With DFT (r2SCAN), we obtain for Ca$_{2}$FeMoAs$_{4}$ [P-4m2] (P = 6 GPa) a density of states within about 0.2 eV of the Fermi energy of 0.337 states/eV per atom, a spin polarisation near the Fermi level of 20.87 % and a highest spin magnetic moment among all atomic sites of 2.563 μB. Calculations on Cd$_{3}$SnS$_{2}$Te$_{2}$ [P4/mmm] with vdW-DF-cx yield a density of states within about 0.2 eV of the Fermi energy of 0.195 states/eV per atom. Calculations on Mo$_{6}$NiRh [Pm-3] with DFT-PBE yield a density of states within about 0.2 eV of the Fermi energy of 1.246 states/eV per atom. With DFT-PBE, we obtain for GeSi$_{4}$C [Imm2] (remark: doubtful) a density of states within about 0.2 eV of the Fermi energy of 0.040 states/eV per atom. With DFT-PBE, we obtain for AuNiBi$_{2}$ [P-3m1] (same cell size and shape as PdNiBi$_{2}$) a density of states within about 0.2 eV of the Fermi energy of 0.424 states/eV per atom and an average v$_{F}$ of 6.871 10⁵ m/s. Calculations on CdV$_{2}$GeO$_{6}$ [R3] with DFT-PBE yield a density of states within about 0.2 eV of the Fermi energy of 0.602 states/eV per atom, a spin polarisation near the Fermi level of 99.89 % and a highest spin magnetic moment among all atomic sites of 1.389 μB. With DFT-PBEsol, we obtain for Co$_{3}$Cu$_{3}$Sb$_{2}$ [P4mm] (remark: doubtful) a density of states within about 0.2 eV of the Fermi energy of 0.816 states/eV per atom and a spin polarisation near the Fermi level of -22.95 %. With DFT-PBE, we obtain for PtPdGeSi [Pmc2$_{1}$] (same cell size and shape as PtNiGeSi) a density of states within about 0.2 eV of the Fermi energy of 0.249 states/eV per atom. Calculations on AlCu [P6$_{3}$/mmc] with DFT-PBEsol yield a density of states within about 0.2 eV of the Fermi energy of 0.245 states/eV per atom and an average v$_{F}$ of 8.744 10⁵ m/s. Calculations on LiAuTaCl$_{6}$ [R3] (P = 0.5 GPa) with rev-vdW-DF2 yield a density of states within about 0.2 eV of the Fermi energy of 0.630 states/eV per atom. With DFT-PBEsol, we obtain for ZrNbCN [P4/mmm] a density of states within about 0.2 eV of the Fermi energy of 0.356 states/eV per atom, an average v$_{F}$ of 7.905 10⁵ m/s, an isotropic shear modulus μ (Hill approximation) of 188.7 GPa, a VRH Young's modulus of 463.6 GPa, a stiffness matrix element C11 of 491.3 GPa and a stiffness matrix element C12 of 230.9 GPa. With DFT (LDA), we obtain for 15R-carborundum a density of states within about 0.2 eV of the Fermi energy of 0.126 states/eV per atom. Calculations on RuCoSi2 [P4/mmm] (at 9 GPa) with PW91 yield a density of states within about 0.2 eV of the Fermi energy of 0.464 states/eV per atom. Calculations on GaAl [R-3m] with DFT-PBEsol yield a density of states within about 0.2 eV of the Fermi energy of 0.399 states/eV per atom. With DFT-PBEsol, we obtain for hcp Ru [P63/mmc] a density of states within about 0.2 eV of the Fermi energy of 0.791 states/eV per atom, an average v$_{F}$ of 6.595 10⁵ m/s and a melting point of 2677 K. In experiments on Ru (P63/mmc), the melting point is 2310 °C, or 2583 K (cph). With DFT (r2SCAN), we obtain for VHI [P6$_{3}$/mmc] a density of states within about 0.2 eV of the Fermi energy of 0.782 states/eV per atom, a spin polarisation near the Fermi level of 100 % and a highest spin magnetic moment among all atomic sites of 2.619 μB.